Computed values

ordered Hf0.25Zr0.5Ti0.25O2 (C222), C222 order with 50% unlike pairs; PBEsol+U; energy relative to the C222 order with 100% unlike pairs 1.402 meV/atom